Relaxed structures from a DFT study of interstitial H near the interface of nitrided SiO2 on 4H-SiC(11-20)

They can include metastable forms and reference structures, such as a clean host or a free molecule. Learned potentials proposed many of the starting structures, and made any amorphous part.

A periodic cell (C68H5N12O60Si107, charge +1), relaxed in HSE06:
252
Lattice="10.6618 0 0 0 10.0772 0 0.2082 1.0451 27.3764" pbc="T T T"
Si 2.63 0.17 0.617
C 2.721 2.13 0.585
Si 8.011 0.404 0.743
Si 0.948 2.882 0.658
Si 9.95 5.388 0.696
Si 6.196 7.816 0.73
C 6.3 9.689 0.723
Si 6.261 2.852 0.804
Si 4.588 5.283 0.8
Si 0.936 7.843 0.791
N 7.845 2.15 0.936
N 0.871 4.642 0.876
N 6.208 4.602 0.922
N 4.628 7.033 0.934
N 10.014 7.135 0.925
N 1.004 9.604 0.877
C 8.932 4.667 2.139
C 3.617 9.657 2.145
Si 0.073 0.238 2.187
Si 5.373 0.263 2.215
C 0.037 2.127 2.151
Si 3.578 2.743 2.216
Si 8.908 2.776 2.191
C 3.578 4.64 2.24
Si 1.816 5.272 2.218
Si 7.163 5.283 2.213
C 1.876 7.152 2.24
C 7.206 7.17 2.17
Si 3.647 7.751 2.224
Si 8.981 7.798 2.196
C 8.961 9.7 2.173
C 5.342 2.144 2.265
Si 2.717 0.217 3.72
Si 8.067 0.248 3.742
C 2.689 2.116 3.742
Si 0.915 2.751 3.732
Si 9.82 5.283 3.733
Si 6.298 7.797 3.742
C 6.285 9.69 3.743
C 8.06 2.15 3.766
Si 6.269 2.766 3.773
C 0.931 4.644 3.764
C 6.282 4.66 3.774
Si 4.493 5.274 3.772
C 4.518 7.174 3.783
C 9.831 7.183 3.765
Si 0.956 7.793 3.765
C 0.937 9.686 3.757
Si 0.058 0.239 5.289
Si 5.392 0.239 5.277
C 0.046 2.133 5.288
C 5.377 2.134 5.3
Si 3.597 2.75 5.279
Si 8.937 2.762 5.295
C 3.602 4.64 5.302
C 8.937 4.651 5.284
Si 1.826 5.273 5.291
Si 7.164 5.284 5.296
C 1.842 7.17 5.303
C 7.176 7.177 5.288
Si 3.619 7.797 5.298
Si 8.949 7.801 5.291
C 3.613 9.685 5.276
C 8.944 9.689 5.288
C 2.713 2.133 6.829
C 8.045 2.137 6.836
Si 0.938 2.756 6.818
Si 6.268 2.761 6.824
C 0.94 4.645 6.832
C 6.272 4.65 6.834
Si 4.496 5.277 6.826
Si 9.829 5.281 6.817
C 4.504 7.173 6.839
C 9.837 7.174 6.83
Si 0.949 7.797 6.826
Si 6.28 7.8 6.814
C 0.946 9.685 6.837
C 6.276 9.687 6.82
Si 2.72 10.317 6.815
Si 8.052 10.321 6.818
Si 5.386 10.322 8.345
C 5.377 2.137 8.359
C 10.711 2.133 8.364
Si 3.603 2.759 8.361
Si 8.935 2.758 8.364
C 3.605 4.648 8.366
C 8.938 4.647 8.362
Si 1.831 5.277 8.356
Si 7.164 5.282 8.356
C 1.841 7.172 8.368
C 7.172 7.175 8.352
Si 3.615 7.801 8.363
Si 8.946 7.799 8.351
C 3.609 9.689 8.364
C 8.944 9.687 8.363
Si 10.718 10.317 8.368
C 2.71 2.135 9.914
C 8.04 2.137 9.91
Si 0.932 2.753 9.894
Si 6.265 2.764 9.882
C 0.937 4.644 9.898
C 6.273 4.652 9.897
Si 4.501 5.28 9.886
Si 9.822 5.275 9.891
C 4.51 7.178 9.908
C 9.84 7.17 9.892
Si 0.953 7.795 9.888
Si 6.285 7.804 9.875
C 0.948 9.683 9.928
C 6.278 9.69 9.88
Si 2.723 10.318 9.9
Si 8.054 10.322 9.889
C 5.381 2.149 11.418
C 10.701 2.132 11.435
Si 3.594 2.761 11.446
C 8.922 4.643 11.442
C 3.62 4.656 11.43
Si 1.837 5.257 11.413
Si 7.15 5.287 11.425
C 1.862 7.168 11.438
C 7.171 7.183 11.412
Si 3.637 7.809 11.436
Si 8.954 7.805 11.407
C 8.939 9.694 11.436
Si 5.402 10.327 11.404
Si 8.915 2.747 11.452
C 3.614 9.698 11.453
Si 10.711 10.318 11.46
Si 9.835 5.284 12.944
C 9.882 7.174 12.943
Si 0.95 7.83 12.901
C 6.296 9.694 12.947
C 2.666 2.146 13.035
C 8.019 2.13 13.033
Si 0.886 2.706 12.997
Si 6.252 2.773 12.964
C 0.926 4.622 12.962
C 6.266 4.664 13.008
Si 4.487 5.28 12.976
C 4.54 7.167 13.016
Si 6.327 7.802 12.964
Si 2.713 10.343 12.989
Si 8.074 10.303 12.997
C 0.951 9.689 13.075
N 5.229 2.149 14.245
N 10.572 2.007 14.317
N 3.488 4.625 14.295
N 7.327 7.14 14.264
N 1.975 7.15 14.316
N 9.013 9.583 14.337
Si 1.877 5.282 14.391
Si 8.931 7.826 14.419
Si 5.368 10.473 14.364
Si 8.987 2.766 14.525
Si 3.649 2.862 14.463
C 8.999 4.673 14.535
Si 7.239 5.381 14.455
Si 3.676 7.866 14.479
C 3.663 9.708 14.474
Si 10.593 10.338 14.567
H 1.487 7.419 15.178
H 3.162 10.058 15.385
O 6.345 10.114 15.583
O 0.922 5.196 15.711
O 9.686 7.122 15.708
H 8.414 2.279 15.797
O 6.458 4.943 15.794
Si 9.963 5.502 15.909
O 4.129 7.338 15.927
O 3.149 2.535 15.988
O 0.455 9.88 16.071
O 4.156 4.685 17.105
Si 5.736 5.052 17.219
Si 6.387 10.023 17.169
Si 3.341 3.326 17.415
O 9.545 5.083 17.401
Si 4.63 7.602 17.453
O 5.12 9.127 17.61
O 7.753 9.335 17.604
O 5.836 6.572 17.741
Si 0.533 9.972 17.721
O 6.404 1.424 17.757
O 0.432 1.446 18.107
O 1.906 3.581 18.075
O 6.408 4.004 18.232
O 1.941 9.391 18.259
O 4.228 2.513 18.499
O 3.425 7.326 18.479
O 10.06 9.169 18.555
Si 5.835 2.573 18.711
Si 0.95 2.668 19.014
Si 9.868 5.028 18.991
Si 8.514 9.289 19.025
O 0.433 6.034 19.327
O 10.307 3.532 19.402
Si 2.735 8.494 19.362
O 7.891 8.023 19.799
O 8.61 5.497 19.894
O 8.255 10.595 19.951
O 3.932 9.303 20.069
O 6.313 2.34 20.212
O 1.796 2.18 20.29
O 1.775 7.894 20.511
Si 0.651 6.773 20.76
Si 8.424 6.861 20.775
Si 7.199 1.217 20.972
O 9.892 7.393 21.232
O 6.13 10.164 21.445
Si 4.55 9.786 21.481
O 3.731 1.046 21.821
Si 2.341 1.845 21.764
O 1.021 5.699 21.911
O 7.454 6.619 22.028
O 8.042 1.977 22.123
O 1.174 0.978 22.484
O 4.305 8.599 22.544
O 2.655 3.168 22.641
O 9.672 4.118 22.668
O 6.994 4.228 22.952
Si 8.313 3.284 23.055
Si 10.835 5.152 23.185
Si 6.833 5.804 23.301
O 5.3 6.322 23.559
Si 4.934 7.895 23.852
O 10.181 6.366 23.994
O 6.387 8.539 24.075
Si 1.016 10.851 24.081
Si 2.32 3.394 24.208
O 1.205 4.542 24.254
O 10.128 10.737 24.448
O 1.893 9.594 24.544
O 8.563 2.785 24.578
O 7.691 5.995 24.669
O 1.65 2.063 24.825
O 7.556 10.522 25.036
O 3.598 3.748 25.112
Si 9.095 6.665 25.13
O 3.995 8.236 25.137
O 8.88 8.262 25.066
Si 8.885 1.337 25.208
Si 7.426 8.935 25.216
Si 2.839 9.179 25.783
Si 4.042 3.994 26.64
O 9.534 6.133 26.596
O 6.903 8.404 26.642
O 3.382 10.493 26.633
O 9.159 1.33 26.794
H 0.414 3.618 26.8
O 1.886 8.375 26.814
O 5.591 3.474 26.855
O 4.112 5.619 26.872
H 5.97 11.08 27.208

A periodic cell (C68H5N12O60Si107, net moment 1 μB), relaxed in HSE06:
252
Lattice="10.6618 0 0 0 10.0772 0 0.2082 1.0451 27.3764" pbc="T T T"
Si 2.628 0.162 0.608
C 2.718 2.124 0.574
Si 8.01 0.402 0.735
Si 0.944 2.876 0.651
Si 9.944 5.383 0.714
Si 6.189 7.815 0.727
C 6.298 9.688 0.715
Si 6.261 2.848 0.8
Si 4.586 5.277 0.791
Si 0.936 7.836 0.784
N 7.844 2.148 0.927
N 0.867 4.637 0.867
N 6.207 4.598 0.912
N 4.623 7.027 0.923
N 10.013 7.13 0.919
N 1.002 9.597 0.864
C 0.035 2.121 2.141
C 8.928 4.661 2.143
C 3.615 9.651 2.132
Si 0.071 0.232 2.179
Si 5.37 0.258 2.208
Si 3.575 2.736 2.209
Si 8.906 2.77 2.188
C 3.576 4.633 2.227
Si 1.814 5.265 2.212
Si 7.159 5.278 2.208
C 1.875 7.145 2.228
C 7.204 7.165 2.158
Si 3.644 7.744 2.217
Si 8.978 7.794 2.19
C 8.959 9.695 2.159
C 5.338 2.139 2.255
Si 2.714 0.21 3.711
Si 8.064 0.241 3.734
C 2.686 2.109 3.729
Si 0.912 2.744 3.725
Si 9.817 5.276 3.732
Si 6.296 7.791 3.734
C 0.934 9.678 3.742
C 6.282 9.683 3.73
C 8.056 2.142 3.754
Si 6.265 2.76 3.767
C 0.929 4.637 3.752
C 6.279 4.653 3.762
Si 4.49 5.266 3.763
C 4.516 7.167 3.77
C 9.828 7.177 3.753
Si 0.954 7.786 3.756
Si 0.055 0.232 5.28
Si 5.389 0.231 5.269
C 0.043 2.124 5.273
C 5.373 2.125 5.286
Si 3.593 2.742 5.272
Si 8.933 2.753 5.287
C 3.599 4.632 5.286
C 8.934 4.642 5.271
Si 1.824 5.265 5.282
Si 7.161 5.276 5.288
C 1.84 7.162 5.284
C 7.174 7.169 5.272
Si 3.617 7.788 5.289
Si 8.946 7.793 5.283
C 3.61 9.677 5.261
C 8.941 9.681 5.272
C 2.709 2.123 6.813
C 8.04 2.127 6.819
Si 0.934 2.748 6.809
Si 6.264 2.752 6.816
C 0.937 4.636 6.815
C 6.269 4.641 6.817
Si 4.493 5.268 6.816
Si 9.827 5.271 6.806
C 4.502 7.164 6.822
C 9.835 7.165 6.812
Si 0.948 7.788 6.813
Si 6.277 7.79 6.805
C 0.943 9.676 6.819
C 6.273 9.678 6.805
Si 2.717 10.308 6.806
Si 8.049 10.311 6.809
C 5.373 2.127 8.342
C 10.707 2.123 8.345
C 3.602 4.638 8.346
C 8.934 4.636 8.337
Si 1.828 5.268 8.345
Si 7.161 5.272 8.345
C 1.839 7.162 8.339
C 7.17 7.165 8.333
Si 8.945 7.788 8.34
C 3.607 9.679 8.346
C 8.941 9.676 8.343
Si 5.383 10.311 8.337
Si 3.599 2.749 8.352
Si 8.931 2.748 8.352
Si 3.613 7.789 8.353
Si 10.716 10.307 8.358
C 2.705 2.124 9.895
C 8.037 2.123 9.888
Si 0.927 2.743 9.884
Si 6.261 2.752 9.871
C 0.934 4.631 9.875
C 6.269 4.641 9.876
Si 4.496 5.271 9.875
Si 9.821 5.263 9.869
C 4.51 7.168 9.888
C 9.841 7.158 9.864
Si 0.954 7.784 9.87
Si 6.285 7.79 9.866
C 0.945 9.674 9.905
C 6.276 9.678 9.863
Si 2.719 10.306 9.891
Si 8.053 10.307 9.878
C 5.373 2.136 11.397
C 10.699 2.118 11.418
Si 8.915 2.734 11.435
Si 3.586 2.754 11.435
C 3.61 4.646 11.403
C 8.923 4.629 11.401
Si 1.829 5.256 11.401
Si 7.15 5.274 11.41
C 1.852 7.163 11.387
C 7.178 7.171 11.391
Si 3.631 7.79 11.429
Si 8.965 7.784 11.395
C 3.61 9.686 11.434
C 8.941 9.674 11.411
Si 5.396 10.313 11.393
Si 10.716 10.298 11.455
Si 6.243 2.76 12.946
Si 9.852 5.275 12.917
C 9.894 7.157 12.918
Si 0.997 7.781 12.933
Si 6.322 7.786 12.948
C 6.292 9.678 12.929
C 2.662 2.135 13.017
C 8.004 2.093 12.995
Si 0.884 2.708 12.985
C 0.932 4.612 12.951
C 6.244 4.652 12.973
Si 4.473 5.28 12.955
C 4.554 7.163 12.997
Si 2.708 10.329 12.979
Si 8.069 10.277 12.972
C 0.954 9.666 13.052
N 5.221 2.132 14.225
N 2.012 7.104 14.2
N 7.333 7.132 14.242
N 10.567 1.983 14.287
N 3.497 4.617 14.269
C 8.86 4.558 14.3
N 9.013 9.566 14.305
Si 5.353 10.45 14.348
Si 3.645 2.869 14.441
Si 1.895 5.365 14.363
Si 7.212 5.38 14.423
Si 8.947 7.802 14.386
Si 8.979 2.719 14.493
Si 3.586 7.82 14.456
C 3.654 9.684 14.455
Si 10.598 10.315 14.537
H 3.145 10.042 15.358
O 6.349 10.122 15.569
O 0.979 5.175 15.703
O 9.684 7.175 15.69
H 8.416 2.252 15.776
O 6.449 4.959 15.779
O 4.126 7.336 15.91
O 3.156 2.539 15.977
O 0.448 9.908 16.066
Si 10.713 6.243 16.538
O 4.152 4.703 17.105
Si 5.732 5.079 17.199
Si 6.38 10.03 17.153
H 0.941 7.142 17.26
Si 3.343 3.338 17.392
Si 4.612 7.62 17.423
O 9.78 5.357 17.542
O 5.106 9.147 17.593
O 7.732 9.329 17.623
O 5.82 6.593 17.74
Si 0.542 9.992 17.7
O 6.415 1.431 17.752
O 0.419 1.462 18.104
O 1.915 3.59 18.078
O 6.414 4.029 18.212
O 1.949 9.453 18.292
O 4.236 2.529 18.482
O 3.433 7.374 18.498
O 10.067 9.187 18.542
Si 5.843 2.596 18.683
Si 0.953 2.674 19.003
Si 8.526 9.315 19.02
Si 9.97 5.072 19.118
O 10.309 3.527 19.418
Si 2.763 8.555 19.372
O 0.584 5.961 19.572
O 7.959 8.052 19.844
O 8.267 10.626 19.942
O 8.698 5.533 20.007
O 3.968 9.379 20.063
O 6.325 2.378 20.191
O 1.8 2.186 20.286
O 1.835 7.979 20.57
Si 8.502 6.918 20.841
Si 0.751 6.842 20.909
Si 7.221 1.269 20.953
O 9.964 7.453 21.316
Si 4.573 9.846 21.482
O 6.152 10.231 21.47
Si 2.333 1.864 21.762
O 3.739 1.093 21.85
O 8.086 2.04 22.089
O 1.139 5.839 22.117
O 7.513 6.695 22.085
O 1.177 0.975 22.477
O 4.321 8.644 22.531
O 2.599 3.196 22.648
O 9.736 4.168 22.689
O 7.047 4.279 22.938
Si 8.363 3.33 23.037
Si 0.216 5.193 23.282
Si 6.854 5.847 23.309
O 5.31 6.348 23.53
Si 4.938 7.92 23.831
O 10.178 6.379 24.083
O 6.387 8.565 24.068
Si 1.014 10.84 24.071
Si 2.315 3.384 24.23
O 1.205 4.531 24.36
O 10.124 10.74 24.435
O 1.878 9.575 24.534
O 8.589 2.805 24.558
O 7.663 6.022 24.708
O 1.66 2.038 24.829
O 7.551 10.55 25.023
O 3.619 3.72 25.104
O 3.992 8.238 25.118
O 8.871 8.285 25.093
Si 8.888 1.355 25.194
Si 9.065 6.686 25.181
Si 7.417 8.963 25.215
Si 2.834 9.172 25.772
Si 4.047 3.983 26.636
O 9.486 6.13 26.636
O 6.88 8.42 26.628
O 3.378 10.486 26.619
O 9.157 1.339 26.78
O 5.596 3.466 26.849
H 0.409 3.61 26.795
O 1.885 8.366 26.805
O 4.115 5.609 26.859
H 5.967 11.077 27.201

A periodic cell (C68H5N12O60Si107, net moment 1 μB), relaxed in HSE06:
252
Lattice="10.6618 0 0 0 10.0772 0 0.2082 1.0451 27.3764" pbc="T T T"
Si 2.632 0.169 0.608
C 2.727 2.132 0.568
Si 0.956 2.889 0.641
Si 8.018 0.404 0.742
Si 9.959 5.389 0.704
Si 6.216 7.816 0.731
C 6.307 9.691 0.706
Si 6.271 2.858 0.788
Si 4.599 5.289 0.786
Si 0.931 7.847 0.796
N 7.854 2.153 0.914
N 0.883 4.648 0.864
N 6.22 4.609 0.906
N 4.644 7.039 0.917
N 10.012 7.138 0.918
N 1.004 9.608 0.862
C 0.042 2.136 2.129
C 8.938 4.674 2.133
C 3.622 9.666 2.128
Si 0.075 0.248 2.172
Si 5.378 0.271 2.198
C 5.349 2.153 2.244
Si 3.586 2.752 2.199
Si 8.914 2.784 2.176
C 3.588 4.649 2.22
Si 1.826 5.282 2.206
Si 7.17 5.291 2.203
C 1.885 7.161 2.229
C 7.214 7.178 2.17
Si 3.656 7.76 2.208
Si 8.984 7.806 2.192
C 8.964 9.707 2.166
Si 2.722 0.231 3.701
Si 8.069 0.261 3.729
C 2.694 2.129 3.718
C 8.063 2.162 3.744
Si 0.92 2.765 3.711
C 0.939 4.657 3.743
Si 9.828 5.295 3.723
Si 6.304 7.811 3.732
C 0.942 9.699 3.732
C 6.289 9.703 3.723
Si 6.273 2.779 3.756
C 6.288 4.672 3.756
Si 4.501 5.287 3.755
C 4.526 7.187 3.762
C 9.84 7.195 3.75
Si 0.964 7.807 3.751
C 3.618 9.702 5.248
Si 0.061 0.258 5.263
Si 5.395 0.257 5.258
C 0.049 2.15 5.256
C 5.38 2.151 5.276
Si 3.601 2.768 5.258
Si 8.94 2.779 5.274
C 3.608 4.657 5.277
C 8.942 4.668 5.263
Si 1.833 5.291 5.27
Si 7.169 5.301 5.28
C 1.85 7.186 5.276
C 7.183 7.194 5.269
Si 3.625 7.814 5.277
Si 8.955 7.818 5.275
C 8.948 9.706 5.264
Si 2.724 0.261 6.788
Si 8.055 0.265 6.794
C 2.716 2.154 6.797
C 8.046 2.158 6.806
Si 0.941 2.779 6.788
Si 6.271 2.783 6.803
C 0.944 4.667 6.801
C 6.277 4.671 6.81
Si 4.501 5.298 6.805
Si 9.835 5.302 6.797
C 4.512 7.193 6.809
C 9.844 7.195 6.802
Si 0.956 7.819 6.797
Si 6.285 7.821 6.796
C 0.951 9.706 6.794
C 6.28 9.709 6.793
C 5.379 2.162 8.33
C 10.712 2.159 8.318
Si 3.606 2.784 8.333
Si 8.937 2.785 8.336
C 3.609 4.673 8.335
C 8.941 4.673 8.331
Si 1.835 5.304 8.327
Si 7.168 5.308 8.337
C 1.848 7.197 8.32
C 7.178 7.201 8.324
Si 3.62 7.824 8.335
Si 8.951 7.824 8.325
C 3.615 9.713 8.325
C 8.947 9.713 8.325
Si 5.389 10.346 8.323
Si 10.721 10.344 8.323
Si 0.961 7.826 9.843
C 2.712 2.164 9.872
C 8.04 2.166 9.871
Si 0.934 2.786 9.851
Si 6.266 2.793 9.859
C 0.94 4.674 9.856
C 6.275 4.682 9.871
Si 4.503 5.311 9.863
Si 9.826 5.306 9.864
C 4.518 7.206 9.869
C 9.846 7.2 9.851
Si 6.291 7.831 9.853
C 0.952 9.713 9.854
C 6.282 9.719 9.851
Si 2.727 10.346 9.863
Si 8.055 10.351 9.855
C 5.38 2.181 11.387
C 10.703 2.166 11.373
Si 3.594 2.798 11.409
Si 8.919 2.781 11.415
C 3.621 4.69 11.394
C 8.922 4.675 11.405
Si 1.838 5.306 11.377
Si 7.15 5.319 11.409
C 1.862 7.206 11.357
C 7.181 7.217 11.382
Si 3.639 7.832 11.406
Si 8.966 7.837 11.375
C 3.623 9.728 11.403
C 8.942 9.729 11.386
Si 10.722 10.346 11.385
Si 5.401 10.358 11.38
Si 0.895 2.778 12.924
Si 6.245 2.803 12.942
C 0.93 4.674 12.916
Si 9.84 5.326 12.906
C 9.896 7.209 12.895
Si 1.003 7.826 12.895
Si 6.323 7.835 12.937
C 0.967 9.714 12.93
C 6.292 9.73 12.926
Si 8.065 10.34 12.948
Si 2.717 10.376 12.935
C 2.667 2.183 12.977
C 8.012 2.167 12.988
C 6.261 4.697 12.99
Si 4.477 5.324 12.956
C 4.556 7.208 12.976
N 10.565 2.087 14.208
N 5.227 2.168 14.224
N 2.01 7.146 14.172
N 7.335 7.179 14.232
N 3.483 4.654 14.262
Si 1.88 5.411 14.349
N 9.011 9.619 14.264
Si 3.638 2.898 14.412
Si 7.226 5.426 14.444
Si 3.58 7.866 14.43
Si 8.944 7.866 14.354
C 3.644 9.729 14.43
Si 10.618 10.4 14.388
Si 5.359 10.483 14.366
Si 8.992 2.82 14.469
C 8.988 4.727 14.499
H 3.107 10.077 15.323
O 6.344 10.117 15.6
H 8.444 2.314 15.745
O 0.913 5.206 15.668
O 9.691 7.191 15.676
O 6.443 5.012 15.802
O 3.122 2.518 15.922
Si 9.981 5.558 15.852
O 4.166 7.367 15.859
H 0.297 8.376 16.569
O 0.93 9.035 16.885
O 4.096 4.653 17.082
Si 5.667 5.059 17.207
Si 6.411 9.997 17.19
O 9.517 5.177 17.347
Si 3.292 3.28 17.355
Si 4.551 7.635 17.401
O 5.119 9.131 17.627
O 7.768 9.299 17.709
O 6.428 1.398 17.796
O 5.702 6.561 17.79
O 1.844 3.483 18.012
O 0.457 1.268 18.181
O 6.339 3.993 18.216
O 3.255 7.422 18.339
Si 0.659 9.752 18.302
O 4.186 2.459 18.437
Si 5.785 2.552 18.695
Si 9.822 4.991 18.92
Si 0.874 2.611 18.968
O 10.027 9.086 19.002
O 10.177 3.447 19.223
Si 8.439 9.258 19.183
O 1.974 9.566 19.216
O 0.442 5.895 19.342
Si 2.864 8.291 19.638
O 8.582 5.474 19.849
O 7.824 8.004 19.982
O 8.136 10.604 20.02
O 6.2 2.329 20.23
O 4.264 8.768 20.269
O 1.642 2.316 20.351
O 1.981 7.473 20.713
Si 0.687 6.536 20.81
Si 8.439 6.778 20.82
Si 7.1 1.243 21.026
O 9.944 7.217 21.274
O 3.613 0.877 21.469
Si 4.579 9.678 21.558
O 6.102 10.197 21.623
Si 2.309 1.773 21.698
O 0.988 5.414 21.928
O 7.485 6.497 22.082
O 7.956 1.977 22.173
O 1.19 0.904 22.494
O 2.786 2.992 22.664
O 9.555 4.07 22.7
O 4.249 8.718 22.802
Si 8.219 3.246 23.131
O 6.886 4.168 23.078
Si 10.793 4.988 23.222
Si 6.811 5.762 23.363
O 5.287 6.315 23.607
O 10.236 6.244 24.045
Si 4.949 7.878 23.974
O 6.43 8.47 24.131
Si 1.071 10.76 24.09
Si 2.374 3.265 24.202
O 1.152 4.3 24.245
O 1.923 9.478 24.542
O 10.183 10.722 24.477
O 8.547 2.744 24.636
O 7.706 5.953 24.709
O 1.782 1.917 24.854
O 8.942 8.203 25.043
O 7.616 10.465 25.039
O 3.612 3.746 25.101
Si 9.128 6.603 25.141
Si 8.927 1.299 25.231
Si 7.496 8.884 25.236
O 4.047 8.171 25.289
Si 2.854 9.133 25.82
Si 4.052 3.994 26.63
O 9.541 6.1 26.617
O 3.386 10.466 26.641
O 6.992 8.378 26.675
O 9.191 1.301 26.814
O 5.603 3.477 26.838
H 0.429 3.626 26.779
O 1.871 8.349 26.83
O 4.125 5.617 26.858
H 5.982 11.077 27.187
